Calculated properties

DFT-HSE06 run on rutile tin dioxide (space group P4₂/mnm, #136), Zn_Sn–V_O, charge +1, spin 1/2, about Cs symmetry, nucleus: Zn with 4 O at 1.93 to 2.07 Å, part of the defect, 2.3 Å from the atom with the most spin (remark: the isotropic part lacks core polarization) finished: smallest-magnitude principal value of the ⁶⁷Zn hyperfine tensor = -4.11 MHz, ⁶⁷Zn HFC tensor eigenvalue of intermediate magnitude = -4.59 MHz, zinc-67 hyperfine interaction along the principal axis of strongest coupling = -4.92 MHz